Calculated properties

[LDA] PbTiCl6 (space group R3, No. 146), +2% biaxial strain parallel to (0001): theoretical minimum direct energy gap = 2.035 eV
[PBE] Cu2AlGaO4 (space group P-3m1), -2.4% biaxial strain in the (10-10) plane, other dimensions held (remark: doubtful): hole eff. mass (directional harmonic avg.) = 3.342 m₀
[HSE06] GeBi3SbTe7 (space group P3m1, No. 156), at a pressure of 2 GPa (remark: doubtful: the step to a band edge, which was taken from another method's bands, may not hold here): theoretical minimum direct energy gap = 0.481 eV
[PBE+U] rhombohedral bismuth ferrite (space group R3c, No. 161), +2% axial strain along [0001] at fixed cross-section: magnetic moment = 0.00 Bohr magnetons per atom; vs expt.: BiFeO3 (perovskite): saturation moment per atom 0.01 μB (in a saturating field, 5 K, weak ferromagnetism of canted antiferromagnet, epitaxial film, SQUID magnetometry)
[rVV10] SiSBr2 (space group C2/m, No. 12): heat of formation = -0.29 eV per atom
[SCAN] BiSbTe3, sheet: theoretical minimum direct energy gap = 0.968 eV
[PBEsol] Ba2CoSe2O6Cl2 (space group Pnnm), -1.5% uniaxial strain along [010] (remark: doubtful): hole eff. mass (directional harmonic avg.) = 6.351 m₀
[PBE] NiCu7 (space group Cmmm): heat of formation = 0.01 eV per atom